Simulation summary

Q: What does RPBE//rev-vdW-DF2 give for SiCH3 on the Si-terminated C49-TiSi2(021) surface (a < c < b) (remark: the same calculation in rev-vdW-DF2 missed its lab check)?
A: The E_f [CH4(g)/SiH4(g)/H2(g) reference] is -0.03 eV.

Task: estimate the one-shot HSE06 on r2SCAN+rVV10 orbitals and geometries result for a freestanding (100)-oriented ZrO2 thin film 6 cation layers thick, cut from the ferroelectric orthorhombic Pca2_1 phase (c-axis polarization, NH-for-O substitution on both sides of the slab (2 per side, cell area 26 Å²)) (remark: not checked against measurements; sensitive to the arrangement of H; the k-mesh can miss a band edge).
Answer: χ (bulk CBM, two-surface average) 1.06 eV

Task: estimate the r2SCAN + transition-state theory with r2SCAN vibrations result for Al3Sc (space group Pm-3m) (0.2 at.% excess Al) (remark: this method missed its lab check on diffusion in compounds; a lower path may exist).
Answer: Ea of the net-transport (non-tracer) diffusivity of Sc at 300 °C 3.60 eV, base-10 logarithm of the net-transport diffusion coefficient of scandium, as distinct from its tracer value, in cm²/s at 100 °C -49.8, base-10 logarithm of the net-transport diffusion coefficient of scandium, as distinct from its tracer value, in cm²/s at 300 °C -32.8, base-10 logarithm of the net-transport diffusion coefficient of scandium, as distinct from its tracer value, in cm²/s at 400 °C -28.1, D0 of Sc for net transport (not tracer diffusion) 0.07 cm²/s and Va of D_Sc (net-transport diffusivity, not tracer) 1.47 atomic volumes

Task: estimate the rev-vdW-DF2 result for cyclo[C(CCH)CCHCHCH]* + O* → cyclo[C(CCH)CCCHCH]* + OH* on Ir(211) (remark: this method missed its lab check; the barrier may be too low, as DFT didn't follow the whole path).
Answer: ΔE‡ from the separately adsorbed reactants 1.90 eV

Task: estimate the rev-vdW-DF2 result for the surface reaction SiH2CH3_ads → SiHCH3_ads + H_ads on single-crystal Ru(0001) (remark: not checked against measurements; a bond is so stretched that an adsorbate may be little more than its pieces).
Answer: reaction energy for separately adsorbed reactants and products -0.15 eV

Q: What does LAK on r2SCAN geometries give for an O atom (bonded to 1 In, 1 Ga and 2 Zn; 2.81 Å from the defect) at interstitial H (charge +1; as a hydroxyl; nearest metals Zn at 2.5 Å, Zn at 2.6 Å, In at 2.7 Å, Zn at 2.9 Å and Zn at 3.0 Å) in non-crystalline InGaZnO4 formed by cooling at 3 kelvin per picosecond (remark: such values missed their lab check; a learned potential made the glass)?
A: The C_Q (e²qQ/h) of ¹⁷O is -1.95 MHz.

Q: What does harmonic transition-state theory on rev-vdW-DF2 give for the surface reaction CH3C(O)O_ads → CH2C(O)O_ads + H_ads on single-crystal Mo(321) (remark: this method missed its lab check on barriers)?
A: The log10(k1/s⁻¹), forward step, T = 200 °C is 4.4, the log10(k1/s⁻¹), forward step, T = 300 °C is 5.6, the log10(k1/s⁻¹), forward step, T = 400 °C is 6.5 and the log10(k_rev/s⁻¹) at 300 °C, per site at unit coverages is 2.9.

Q: What does r2SCAN give for F diffusing interstitially in MnP-type NiSi (path: the lowest for long-range travel along one line) (remark: not checked against measurements)?
A: The diffusion energy barrier is 0.68 eV.

Task: estimate the PBEsol result for SrTiO3 in the perovskite structure with 2 La and 2 Al substituting for Sr and Ti, respectively, per 8 f.u. (one quasi-random cell, stress-free, space group Cm, pseudocubic axes a ≤ b ≤ c, single domain at 0 K and fixed strain) (remark: the same calculation in r2SCAN+rVV10 missed its lab check; functionals disagree on whether it's polar; seems to include a switch that may be irreversible; the cell is polar, so this may be a frozen ferroelectric's response; omits the quantum motion that keeps real SrTiO3 non-polar).
Answer: large-signal permittivity along a over ±1 MV/cm 141, polarization change ΔP along a under 1 MV/cm applied in the dielectrically stiffer sense 9.39 μC/cm², energy storage density at 1 MV/cm along the a axis, in the stiffer sense 3.83 J/cm³, a-axis polarisation induced by a field of 1 MV/cm in the more polarisable sense 15.42 μC/cm² and capacitive energy density at an a-axis electric field of 1 MV/cm with the softer polarity 3.82 J/cm³

Q: What does a mean-field microkinetic model on optB88-vdW//rev-vdW-DF2 (worse than guessing on published processes) give for thermal-mode ALD Rh on Rh(111) (precursor: Rh(2,4-pentanedionate)(CO)2, co-reactant: O3) (doses: 10 Pa for 2 s then 100 Pa for 10 s, with 5 s purges, acac: acetylacetonate) (remark: this model missed its lab check; the model has no sink for the precursor's carbon, so any that stays limits growth; self-limited growth)?
A: The net growth per cycle of rhodium at a deposition temperature of 200 °C is 5.4 atoms/nm².

Q: What does r2SCAN+rVV10 give for a gain peak (mostly the symmetric C-H stretch of CH3 bonded to Si) in the infrared difference spectrum (after less before, reacting groups only, field normal to the surface, 20 cm-1 line width) of the step O-H* + SiMe3Cl → O-SiMe3* + HCl on hydroxylated m-HfO2(-111) (2.3 terminal OH and 2.3 μ-OH per nm²) (1.3 nm² supercell) (remark: such values missed their lab check in r2SCAN+rVV10; the product may have lower forms)?
A: The harmonic wavenumber is 3009 cm⁻¹.

Q: What does r2SCAN+rVV10 give for the band of the O-H stretch of OH bonded to three Al (7 modes per cell) on hydroxylated alpha-Al2O3 (0001) carrying 5.1 × 10¹⁴ terminal and 5.1 × 10¹⁴ bridging OH per cm² (1.4 nm² supercell) (remark: not checked against measurements)?
A: The integrated IR absorption intensity per cell, polarised along the surface normal is 160 km/mol.